Formula & Space group & Method & Hyperbolic window width [eV] & Mean imaginary part of the interband dielectric function from 800 to 2500 nm \\
\hline
Al2La3MgO9 & P-3m1, #164 & r2SCAN & 0.00 & 2.0 \\